When the (010) surface of RhGeO4 (space group Cmmm) (slab: large) is calculated with r²SCAN, the ΔE_OOH* (r2SCAN) is 4.54 eV.
We ran r²SCAN on the (001) surface of Ni11Pt20Cu4Au4Zn3 (space group C2/m) and found that its ΔE_OOH* (r2SCAN) is 4.46 eV.